Ru2Rb3O6 in R3
functional: r2SCAN
shortest Ru–O distance: 1.95 Å
shortest Rb–O distance: 2.73 Å

silver aluminium selenide in R-3m
functional: r2SCAN
in-plane electron effective mass m*_ab: 0.31 mₑ
conduction-band effective mass along c: 0.097 mₑ